formula & symmetry & theory & result \\
\hline
VMoZn4 & F-43m & r²SCAN & DOS(EF) 0.38 per eV per atom \\
tetragonal Ca2AuBi & P4/mmm & r2SCAN+rVV10 & calculated band gap including spin-orbit coupling 0.00 eV \\
orthorhombic Y2ZnAs & Amm2 & r²SCAN & shear modulus G 51.7 GPa; E-modulus 127 GPa; Poisson ratio 0.23; crystallographic density Dx 5.80 g cm⁻³; bulk modulus (K) 78.5 GPa; A^U 0.54 \\
orthorhombic In3AsS2 & Immm & r²SCAN & unsigned quadrupole coupling constant (QCC) of S 0.972 MHz; highest-frequency S NQR line 0.558 MHz \\